We ran DFT-PBEsol on the band of the bend of SiH bonded to three Si (6 modes per cell) at the reacting site before the step SiH2Cl* → SiH* + HCl(g) (at two bonded surface atoms (Si-SiH2Cl and Si-H)) on otherwise H-terminated Si(110) (1.3 nm² cell) and found that its intensity-weighted harmonic frequency ΣI_iω_i/ΣI_i is 591 cm-1.
We ran PBEsol + Boltzmann transport on S-adsorbed NiAl(110) surface in the CsCl structure, 1 S atom per cell (93 Å² surface cell) (remark: the same calculation in r2SCAN missed its lab check on pure metals) and found that its degree of diffuse electron scattering, 1 - p (0 when purely specular) is 0.530, its dρ/d(1/t) per surface in the thick-film limit, averaged over transport directions is 7.30 μΩ cm nm, its (ρ − ρ_bulk)·d per surface of a thick film, current parallel to [001] is 6.31 μΩ cm nm, its (ρ − ρ_bulk)·d per surface of a thick film, current parallel to [11̄0] is 8.28 μΩ cm nm, its diffuse electron scattering cross section per defect is 31.4 Å² and its resistivity-thickness product increment from surface defects, per unit areal density (1 nm⁻²), referenced to the clean surface is 4.32 μΩ cm nm.
When a 180° wall with an (010) wall plane in the polar o-phase (Pca2_1) of Hf₀.₉₈₆Si₀.₀₁₄O₂ (with the tetragonal pattern kept and the polar layers in register, one random arrangement of 216 sites) is calculated with LDA on r2SCAN+rVV10 geometries (remark: not checked against measurements; the walls aren't all flat; a lower form on the path isn't counted), the wall energy is 362 mJ/m².
When the reaction I(g) → I(surface) on aluminum (110) surface, bare before adsorption, with 13.3 × 10¹⁴ I atoms/cm² adsorbed (0.90 nm² cell) is calculated with r2SCAN+rVV10 (remark: this method missed its lab check; a rebuilt layer, which a real surface needn't reach), the ΔEr averaged over coverage from 0 to this value is -2.25 eV.
When a substitutional Sn impurity at the In site in zinc blende InAs (charge +1) is calculated with hybrid DFT (HSE06), the isotropic on-site force constant of Sn is 10.0 eV/Å².
When the reaction O-Si(OEt)3* → O-Si(OH)(OEt)2* + CH2=CH2 (alkene elimination; following O-H* + Si(OEt)4 → O-Si(OEt)3* + EtOH; the grafted Si is bonded to one O of the surface) on α-cristobalite SiO₂(101) with 4.9 single Si-OH groups per nm² (1.63 nm² cell) is calculated with transition-state theory on RPBE//r2SCAN+rVV10 (remark: not checked against measurements), the common logarithm of the reaction rate constant over the barrier (s⁻¹) at T = 100 °C is -12.1, the common logarithm of the reaction rate constant over the barrier (s⁻¹) at T = 200 °C is -6.8, the common logarithm of the reaction rate constant over the barrier (s⁻¹) at T = 300 °C is -3.4 and the common logarithm of the reaction rate constant over the barrier (s⁻¹) at T = 400 °C is -1.0.
We ran DFT (r2SCAN) on Cd-substituted polar orthorhombic Hf₀.₅Zr₀.₅O₂ with Cd on 9.38% of cation sites and 4.69% of the O sites vacant to compensate it (stress-free, one quasi-random Zr15Hf14Cd3O61 cell, uniform polarization reversal with oxygen crossing the cation planes, through Pbcm) (remark: the same calculation in r2SCAN+rVV10 missed its lab check; the polar phase is strongly distorted; a more distorted form of the stress-free polar phase is lower; real films switch at far lower fields) and found that its forward-switching intrinsic Ec, from the steepest gradient of the energy–polarization path is 20.8 MV/cm and its Ec (intrinsic, max. path slope, backward) is 24.9 MV/cm.
When the reaction 1/2 Co2(CO)8(g) + 4 SiH2I2(g) → CoSi2(s) + 2 SiI4(g) + 4 CO(g) + 4 H2(g) is calculated with RPBE//rev-vdW-DF2 (remark: this method missed its lab check, putting depositions too far uphill), the reaction energy (electronic) is 1.66 eV, the reaction free energy ΔG(T = 200 °C, pi = 1 bar for each gas) is -1.68 eV, the reaction free energy ΔG(T = 300 °C, pi = 1 bar for each gas) is -2.30 eV and the reaction free energy ΔG(T = 400 °C, pi = 1 bar for each gas) is -2.93 eV.
We ran r2SCAN+rVV10 on a single Rh adatom on Rh(111) with Au in a quarter of its top layer (remark: not checked against measurements; functionals disagree on its spin; the slab's magnetism may be an artefact; the added element's arrangement is assumed) and found that its hopping barrier along the easiest diffusion direction is 0.603 eV.
When Ba on Hf's site next to interstitial H in monoclinic HfO2 (space group P21/c) (charge -3, C1 symmetry, local vibrational mode: the highest of 3) is calculated with DFT (r2SCAN) (remark: may depend on the cell's size and k-points), the fraction of the mode's kinetic energy localized on the defect's H atom is 0.97.
We ran transition-state theory on optB88-vdW//r2SCAN+rVV10 on the reaction O-H* + Ru(EtCp)2 → O-Ru(EtCp)* + EtCpH (Ru(EtCp)2 = bis(ethylcyclopentadienyl)ruthenium) at a full inhibitor layer of ethanol (bound by EtOH + OH* → C2H5O* + H2O; 4.5 per nm²), less one molecule per cell, on hydroxylated monoclinic ZrO₂ (1̄11) surface with a bridging OH density of 4.5 nm⁻² (1.33 nm² cell, gas at 10 Pa) (remark: not checked against measurements; with estimated vibrations) and found that its log10 of the site-normalized net reaction rate in s⁻¹ at 150 °C, with competing channels neglected is -16.6, its log10 of the site-normalized net reaction rate in s⁻¹ at 250 °C, with competing channels neglected is -13.5 and its log10 of the site-normalized net reaction rate in s⁻¹ at 350 °C, with competing channels neglected is -11.6.
We ran HSE06 + transition-state theory with a kT/h prefactor on V_O near the a-HfO₂/a-In₃GaZn₂O₈ interface (2.8 Å into the amorphous In3GaZn2O8 from interface 2, total charge +1, reaction: H in the O vacancy → the vacancy + H on a nearby anion) (remark: one path at one site in one model; the products have a lower arrangement; not checked against measurements) and found that its decadic logarithm of the ZPVE-corrected rate constant of the reverse reaction in s⁻¹ at 125 °C is 3.3 and its decadic logarithm of the ZPVE-corrected rate constant of the reverse reaction in s⁻¹ at 400 °C is 7.5.
When a near-interface N dangling bond back-bonded to three Ga for SiO₂ on polar GaN faces (1.1 Å into the GaN from interface 2, the N face, (000-1), of GaN against SiO2) is calculated with HISS (remark: one site in one model; shallow levels aren't counted), the lowest-energy charge state with the Fermi level at the GaN valence band edge is 0.00 e and the stable charge state at the CBM of GaN is -1 e.
When monoclinic (P21/c) Hf0.5Zr0.5O2 with Al on 3.12% of the cation sites, Ga on 3.12% of the cation sites and compensating vacancies on 1.56% of the O sites (stress-free, one quasi-random Hf15Zr15AlGaO63 cell) is calculated with r2SCAN+rVV10, the mean Z* of Al is 3.47 e, the mean Z* of Hf is 5.12 e, the mean Z* of Zr is 5.22 e, the mean Z* of Ga is 3.35 e and the mean Z* of O is -2.57 e.
When interstitial Ti in ZB GaAs (in its lowest form at each charge) is calculated with DD-r2SCAN, the transition level ε(2+/+) measured from the VBM is 0.49 eV, the pressure coefficient of the (+2/+1) charge transition level with respect to the valence band edge is -18 meV/GPa and the shift per unit pressure of the (+2/+1) trap depth measured from the conduction band edge, EC − ET is 132 meV/GPa.
When one impact of a neutral 4 eV Xe atom on clean (111)-oriented platinum surface (incident at 45° from the normal, on a line that passes 1.34 Å from Pt at the top and 1.03 Å from Pt at the top, slab at 0 K, depths below the host's highest atom, negative above it) is calculated with r2SCAN molecular dynamics (remark: one trajectory, not a mean), the instantaneous projectile kinetic energy (t = 1.3 fs) is 4.06 eV, the instantaneous projectile kinetic energy (t = 27.2 fs) is 4.10 eV, the instantaneous projectile kinetic energy (t = 53.6 fs) is 4.13 eV, the instantaneous projectile kinetic energy (t = 80 fs) is 4.07 eV, the instantaneous projectile kinetic energy (t = 107 fs) is 3.69 eV and the instantaneous projectile kinetic energy (t = 136.1 fs) is 2.84 eV.